Compound	Symmetry	Method	Result
rhombohedral ThVN3	R3c, No. 161	r2SCAN	mass density 9.07 g cm⁻³; energy relative to the most stable decomposition products 15 meV/atom; cohesive energy of the solid 6.48 eV atom⁻¹
Ag2CdO4	I41/amd	HSE06	lattice thermal conductivity along the most conductive direction at 300 K from the Boltzmann transport equation with HSE06 22.52 W/(m·K); fraction of bulk lattice thermal conductivity retained at a grain size of 50 nm at 300 K (HSE06) 56 %
rhombohedral NaSbS2	R-3m, No. 166	r2SCAN	bulk modulus 47 GPa
Ni3Sb	Pmmn	r2SCAN	net spin moment 0.0 μB/atom
cubic V3RhN	Pm-3m, No. 221	r2SCAN	net spin moment 0.0 μB/atom
monoclinic Ba2Sn3O8	C2/m, No. 12	r2SCAN	ΔHf -2.3 eV atom⁻¹
rhombohedral WMo7O24	R3, No. 146	r²SCAN+U	bulk modulus 36 GPa
hexagonal ZnPt3O7	P63, No. 173	r2SCAN	shear modulus μ 35.9 GPa; Young modulus 94.1 GPa